## Ba2Hf3Se8 (C2/m)
r²SCAN+rVV10 results
dNN(Hf–Se): 2.61 angstrom
dNN(Ba–Se): 3.19 angstrom

## C10H16N4O9Pb (P-1)
r²SCAN+rVV10 results
dNN(Pb–O): 2.60 angstrom